DFT results

formula; system; theory; remark; thermodynamic charge-state transition energy (+2/+1) measured from the valence band top of amorphous Si3N4 [eV]; thermodynamic charge-state transition energy (+2/0) measured from the valence band top of amorphous Si3N4 [eV]; thermodynamic charge-state transition energy (+1/0) measured from the valence band top of amorphous Si3N4 [eV]
N dangling bond (backed by two Si) with S in place of the N near the interface of SiO2 on Si3N4; z = 4.4 Å into amorphous Si3N4, with z = 0 at interface 1; DFT-r2SCAN; "one site in one model; one charge is only metastable; the glass itself may hold the carrier; the same calculation in HSE06 missed its lab check"; -0.43; -0.37; -0.31